Computed values

rhombohedral Sr$_{2}$AuAl (R3m), keeping the Sr$_{2}$PdAl lattice by r2SCAN => mean nearest-neighbour (NN) spacing 2.937 Å, mean distance between the gold site and the 3 closest atoms 2.530 Å
tetragonal Zr$_{3}$CuZn$_{2}$ (P4/mmm), keeping the Ti$_{3}$CuZn$_{2}$ lattice by r2SCAN => mean nearest-neighbour (NN) spacing 2.742 Å, mean distance between the zirconium site and the 12 closest atoms 2.767 Å
tetragonal Li$_{2}$CdI$_{4}$ (P-42m), (001) in-plane biaxial strain of +2.4%, no out-of-plane cell relaxation by r2SCAN => mean nearest-neighbour (NN) spacing 2.815 Å, min. I–1NN distance 2.813 Å, maximum first-shell bond length around iodine 2.830 Å
monoclinic CdSnS$_{2}$ (C2/m), (001) in-plane biaxial strain of +2.4%, no out-of-plane cell relaxation by r2SCAN => mean nearest-neighbour (NN) spacing 2.777 Å, min. Sn–1NN distance 2.808 Å, maximum first-shell bond length around tin 2.964 Å
Cs2PbZnF6 (Fm-3m), on the lattice of Rb2PbZnF6 by r2SCAN => mean nearest-neighbour (NN) spacing 2.286 Å, mean distance between the cesium site and the 12 closest atoms 3.140 Å
orthorhombic Ru$_{2}$CuNi (Pmm2), keeping the Ru$_{2}$PtNi lattice by r2SCAN => mean nearest-neighbour (NN) spacing 2.584 Å, mean distance between the copper site and the 12 closest atoms 2.662 Å
rhombohedral yttrium orthoferrite (R-3c), keeping the LaFeO$_{3}$ lattice by r2SCAN => mean nearest-neighbour (NN) spacing 2.088 Å, mean distance between the yttrium site and the 12 closest atoms 2.811 Å
orthorhombic RbSe (Immm), keeping the KSe lattice by r2SCAN => mean nearest-neighbour (NN) spacing 2.855 Å, mean distance between the rubidium site and the 11 closest atoms 3.700 Å
monoclinic ordered Cd$_{0.25}$Hg$_{0.75}$O (Pm) by r²SCAN+D3(BJ) (remark: doubtful) => mean nearest-neighbour (NN) spacing 2.051 Å, min. O–1NN distance 2.012 Å, maximum first-shell bond length around oxygen 2.155 Å
orthorhombic Zr$_{4}$CN$_{3}$ (Amm2), keeping the Nb$_{4}$CN$_{3}$ lattice by r2SCAN => mean nearest-neighbour (NN) spacing 2.227 Å, mean distance between the zirconium site and the 6 closest atoms 2.238 Å
BaHfN2 (I-42d), on the lattice of BaTiN2 by HSE06 => mean nearest-neighbour (NN) spacing 2.157 Å, mean distance between the hafnium site and the 4 closest atoms 2.008 Å
monoclinic YIn$_{2}$Te$_{2}$S$_{2}$ (Cm), keeping the ScIn$_{2}$Te$_{2}$S$_{2}$ lattice by r2SCAN => mean nearest-neighbour (NN) spacing 2.774 Å, mean distance between the yttrium site and the 3 closest atoms 2.717 Å
cubic LaRu$_{2}$ (Fd-3m), keeping the LaCo$_{2}$ lattice by r2SCAN => mean nearest-neighbour (NN) spacing 2.742 Å, mean distance between the ruthenium site and the 6 closest atoms 2.593 Å
Cu2ZnGeTe4 (I-4), +2% uniaxial strain along [100], other dimensions held by r2SCAN => mean nearest-neighbour (NN) spacing 2.597 Å, min. Te–1NN distance 2.571 Å, maximum first-shell bond length around tellurium 2.661 Å
orthorhombic lithium hydrosulfide (Ama2), keeping the LiHSe lattice by r2SCAN => mean nearest-neighbour (NN) spacing 1.768 Å, average first-shell bond length around the S site 1.345 Å
orthorhombic CdAlNO (Pmc2$_{1}$), keeping the ZnAlNO lattice by r2SCAN => mean nearest-neighbour (NN) spacing 1.837 Å, mean distance between the cadmium site and the 4 closest atoms 2.133 Å
orthorhombic VRuNiAu (Pmmm), keeping the VRuPtAu lattice by r2SCAN (remark: doubtful) => mean nearest-neighbour (NN) spacing 2.716 Å, mean distance between the nickel site and the 12 closest atoms 2.765 Å
tetragonal mercurous bromide (I4/mmm), keeping the HgCl lattice by HSE06+D3 => mean nearest-neighbour (NN) spacing 2.552 Å, average first-shell bond length around the Br site 2.552 Å
Ti2CN4 (P-3m1), on the lattice of Hf2CN4 by HSE06 => mean nearest-neighbour (NN) spacing 1.668 Å, mean distance between the titanium site and the 4 closest atoms 2.054 Å
hexagonal ZrVB$_{4}$ (P6/mmm), keeping the TaVB$_{4}$ lattice by r2SCAN => mean nearest-neighbour (NN) spacing 1.961 Å, mean distance between the zirconium site and the 12 closest atoms 2.463 Å
rhombohedral Ga$_{5}$N$_{2}$P$_{2}$As (R3m), keeping the Al$_{5}$N$_{2}$P$_{2}$As lattice by r2SCAN => mean nearest-neighbour (NN) spacing 2.130 Å, average first-shell bond length around the Ga site 2.206 Å
rhombohedral AlBN$_{2}$ (R3m), (0001) in-plane biaxial strain of +3%, no out-of-plane cell relaxation by PBEsol => mean nearest-neighbour (NN) spacing 1.665 Å, min. B–1NN distance 1.523 Å, maximum first-shell bond length around boron 1.523 Å
rhombohedral ordered In$_{0.5}$Al$_{0.5}$P$_{0.5}$Sb$_{0.5}$ (R3m), keeping the InAlAsSb lattice by r2SCAN => mean nearest-neighbour (NN) spacing 2.625 Å, mean distance between the phosphorus site and the 4 closest atoms 2.608 Å
orthorhombic ordered Ga$_{0.4}$Al$_{0.6}$P$_{0.8}$As$_{0.2}$ (Imm2), (010) in-plane biaxial strain of +2.4%, no out-of-plane cell relaxation by r2SCAN => mean nearest-neighbour (NN) spacing 2.410 Å, min. As–1NN distance 2.461 Å, maximum first-shell bond length around arsenic 2.478 Å